Computed values

Compound & Symmetry & Functional & Formation energy per atom [eV/atom] \\
\hline
AgCaO2 & C2/m & DFT-r2SCAN & -1.77 \\
AgBi3Na2S8Zr & C2/m & DFT-r2SCAN & -0.91 \\
Co4Cu2Nb5Ta & I4/mmm & DFT-PBEsol & -0.03 \\
GdCu2In & Fm-3m & DFT-PBEsol & -0.33 \\